First-principles data

| Compound | System | Method | Result |
|---|---|---|---|
| first transition state in the aqueous oxidation of the Si-C bond of Si(OSiH3)2(OH)-CH3 (a cluster model of a low-k organosilicate) by HO2⁻ | 3 further explicit waters, etchant at 1 mol/L, multistep oxidation; at this point: Si-O forms | B3LYP-D4/C-PCM | Si-C bond distance (bond to the leaving group) 1.851 Å; unsigned wavenumber of the imaginary mode 111 cm^-1; length of the forming Si–O bond 2.449 Å; bond angle between the attacking and departing groups 81 deg |
| the transition state in the aqueous cleavage of the Si-C bond of Si(OH)2-CH2 in the ring Si(OH)2CH2(SiH2CH2) (a cluster model of SiC or SiCO) by acid hydrolysis with H3O⁺ | 3 further explicit waters, etchant at 1 mol/L, direct path with no adduct; at this point: Si-O forms, Si-C breaks and H transfer | B3LYP-D4/C-PCM | Si-C bond distance (bond to the leaving group) 2.013 Å; unsigned wavenumber of the imaginary mode 696 cm^-1; length of the forming Si–O bond 3.265 Å; bond angle between the attacking and departing groups 55 deg |
| transition structure for formation of SiH$_2$ClCH$_3$ and SiH$_3$CH$_3$ via gas-phase ligand exchange of SiHCl(CH$_3$)$_2$ with SiH$_4$ | on the singlet potential energy surface | ωB97X-D3(BJ) | Si-C distance (breaking bond) 2.11 Å; Si–C Mayer BO (bond being broken) 0.59; Si-H distance (breaking bond) 1.76 Å; Si–H Mayer BO (bond being broken) 0.38; length of the forming Si–H bond 1.63 Å; Mayer bond order of the forming Si-H bond 0.52 |
| precursor complex in the gas-phase ligand metathesis of Nb(CH$_3$)$_3$Cl$_2$ with SiH$_3$N(CH$_3$)$_2$ yielding Nb(N(CH$_3$)$_2$)(CH$_3$)$_2$Cl$_2$ and SiH$_3$CH$_3$ | spin-zero state | ωB97X-D3(BJ) | separation of the silicon and carbon atoms between which the reaction forms a bond 3.86 Å; MBO(Si–C) for the bond formed during the reaction 0.00 |
| intermediate in the aqueous cleavage of the Si-C bond of Si(OH)3-CH2F (a cluster model of a low-k film, as made or after a plasma) by HF | 3 further explicit waters, etchant at 1 mol/L, associative path; at this point: adduct | B3LYP-D4/C-PCM | Si-C bond distance (bond to the leaving group) 1.903 Å; length of the new Si-F bond 1.753 Å; entering group–reaction centre–leaving group bond angle 86 deg |
| intermediate in the aqueous oxidation of the Si-C bond of Si(OH)2F-CH2SiH3 (a cluster model of SiC or SiCO) by H2O2 | 3 further explicit waters, etchant at 1 mol/L, multistep oxidation; at this point: adduct | B3LYP-D4/C-PCM | Si-C bond distance (bond to the leaving group) 1.871 Å |
| product complex of the gas-phase reaction Ru(dmpd)2 + Si(NH2)4 → Ru(dmpd)(NH2) + Si(NH2)3(CH(C(CH2)(CH3))2) | singlet; second reactant: a molecular model of an amino group; surface modeled: silicon nitride; dmpd: 2,4-dimethylpentadienyl | ωB97X-D3(BJ) | separation of the silicon and carbon atoms between which the reaction forms a bond 1.89 Å; MBO(Si–C) for the bond formed during the reaction 0.98 |
| post-reactive complex for Al(CH$_3$)$_2$Cl + SiH$_2$I$_2$ → Al(CH$_3$)ClI + SiH$_2$ICH$_3$ (ligand exchange, gas phase) | spin-zero state | ωB97X-D3(BJ) | separation of the silicon and carbon atoms between which the reaction forms a bond 1.85 Å; MBO(Si–C) for the bond formed during the reaction 1.17 |
| second transition state in the aqueous cleavage of the Si-C bond of Si(OSiH3)2(OH)-CH3 (a cluster model of a low-k organosilicate) by HF with H3O⁺ | 3 further explicit waters, etchant at 1 mol/L, its parts already together, associative path; at this point: Si-C breaks and 2 H transfers | B3LYP-D4/C-PCM | Si-C bond distance (bond to the leaving group) 2.028 Å; unsigned wavenumber of the imaginary mode 1232 cm^-1 |
| first transition state in the aqueous cleavage of the Si-C bond of Si(OSiH3)2(OH)-CH3 (a cluster model of a low-k organosilicate) by OH⁻ with N(CH3)4⁺ | 3 further explicit waters, etchant at 1 mol/L, its parts already together, associative path; at this point: Si-O forms | B3LYP-D4/C-PCM | Si-C bond distance (bond to the leaving group) 1.856 Å; unsigned wavenumber of the imaginary mode 125 cm^-1; length of the forming Si–O bond 2.464 Å; bond angle between the attacking and departing groups 82 deg |
| second transition state in the aqueous cleavage of the Si-C bond of Si(OH)2-CH2 in the ring Si(OH)2CH2(SiH2CH2) (a cluster model of SiC or SiCO) by OH⁻ | 3 further explicit waters, etchant at 1 mol/L, associative path; at this point: Si-C breaks and H transfer | B3LYP-D4/C-PCM | Si-C bond distance (bond to the leaving group) 2.567 Å; unsigned wavenumber of the imaginary mode 224 cm^-1 |
| second intermediate in the aqueous cleavage of the Si-C bond of SiF3-CH2NH2 (a cluster model of a low-k film, as made or after a plasma) by F⁻ | 3 further explicit waters, etchant at 1 mol/L, associative path; at this point: adduct | B3LYP-D4/C-PCM | Si-C bond distance (bond to the leaving group) 1.952 Å; length of the new Si-O bond 1.783 Å; entering group–reaction centre–leaving group bond angle 91 deg |